First-principles data

DFT-r2SCAN predicts that GaIr2Zn (Fm-3m, no. 225) has a volume of 14 Å³ per atom.

DFT-r2SCAN predicts that AgCoTa (Cmcm, no. 63) (-0.8% [010] uniaxial strain) has a volume of 15 Å³ per atom.

DFT-PBEsol predicts that ordered Ta0.5Nb0.5Pd2 (Cmmm, no. 65) ((001) plane strained biaxially by +2%) has a volume of 16 Å³ per atom.

MACE-MPA-0 (machine-learned potential) gives VFePd4 (Cmmm) a volume of 14 Å³ per atom.